Ca₂Ir₂Sn₃ [C2/m] by r2SCAN -> PDOS(EF) of calcium 3d orbitals per eV per atom of Ca 0.25, PDOS(EF) of iridium 5d orbitals per eV per atom of Ir 0.35, PDOS(EF) of tin 5s orbitals per eV per atom of Sn 0.047, PDOS(EF) of tin 5p orbitals per eV per atom of Sn 0.27
Zr₅Fe₄Pd [P4/mmm] by r2SCAN -> PDOS(EF) of zirconium 4d orbitals per eV per atom of Zr 0.52, PDOS(EF) of iron 3d orbitals per eV per atom of Fe 0.89, PDOS(EF) of palladium 4d orbitals per eV per atom of Pd 0.24
HfNb₂Zn [P4/mmm] by r2SCAN -> PDOS(EF) of hafnium 5d orbitals per eV per atom of Hf 0.78, PDOS(EF) of niobium 4d orbitals per eV per atom of Nb 0.83, PDOS(EF) of zinc 3d orbitals per eV per atom of Zn 0.017
ordered W₀.₅Mo₀.₅Ni₃ [Pmm2] by r2SCAN -> PDOS(EF) of tungsten 5d orbitals per eV per atom of W 0.80, PDOS(EF) of molybdenum 4d orbitals per eV per atom of Mo 1.06, PDOS(EF) of nickel 3d orbitals per eV per atom of Ni 0.50
LiLaTe [P6̄m2] by r²SCAN+rVV10 -> PDOS(EF) of lanthanum 5d orbitals per eV per atom of La 0.18, PDOS(EF) of lanthanum 4f orbitals per eV per atom of La 0.040, PDOS(EF) of tellurium 5s orbitals per eV per atom of Te 0.003, PDOS(EF) of tellurium 5p orbitals per eV per atom of Te 0.008
LaPdAu₂Zn₂ [Cmmm] by r2SCAN -> PDOS(EF) of lanthanum 5d orbitals per eV per atom of La 1.12, PDOS(EF) of lanthanum 4f orbitals per eV per atom of La 0.10, PDOS(EF) of palladium 4d orbitals per eV per atom of Pd 0.31, PDOS(EF) of gold 5d orbitals per eV per atom of Au 0.094, PDOS(EF) of zinc 3d orbitals per eV per atom of Zn 0.011
Ba₁₂Pt₂Bi₅ [C2/m] by r²SCAN+rVV10 -> PDOS(EF) of barium 5d orbitals per eV per atom of Ba 0.15, PDOS(EF) of platinum 5d orbitals per eV per atom of Pt 0.018, PDOS(EF) of bismuth 6s orbitals per eV per atom of Bi 0.006, PDOS(EF) of bismuth 6p orbitals per eV per atom of Bi 0.049
Ti₄Ta₂Al₃C₃ [C2/c] by r2SCAN -> PDOS(EF) of titanium 3d orbitals per eV per atom of Ti 0.61, PDOS(EF) of tantalum 5d orbitals per eV per atom of Ta 0.50, PDOS(EF) of aluminum 3p orbitals per eV per atom of Al 0.11, PDOS(EF) of carbon 2p orbitals per eV per atom of C 0.030
CuPd₂S₄ [Cmmm] by r2SCAN -> PDOS(EF) of copper 3d orbitals per eV per atom of Cu 0.15, PDOS(EF) of palladium 4d orbitals per eV per atom of Pd 0.15, PDOS(EF) of sulfur 3p orbitals per eV per atom of S 0.17
PtAu2Sn4 [C2/m] by r2SCAN -> PDOS(EF) of platinum 5d orbitals per eV per atom of Pt 0.33, PDOS(EF) of gold 5d orbitals per eV per atom of Au 0.12, PDOS(EF) of tin 5s orbitals per eV per atom of Sn 0.11, PDOS(EF) of tin 5p orbitals per eV per atom of Sn 0.39
Ta₃FeB₇ [Cmcm] by r2SCAN -> PDOS(EF) of tantalum 5d orbitals per eV per atom of Ta 0.35, PDOS(EF) of iron 3d orbitals per eV per atom of Fe 0.77, PDOS(EF) of boron 2p orbitals per eV per atom of B 0.081
Zn₃Ga₄Al [R3̄m] by r2SCAN -> PDOS(EF) of zinc 3d orbitals per eV per atom of Zn 0.011, PDOS(EF) of gallium 4s orbitals per eV per atom of Ga 0.10, PDOS(EF) of gallium 4p orbitals per eV per atom of Ga 0.34, PDOS(EF) of aluminum 3p orbitals per eV per atom of Al 0.22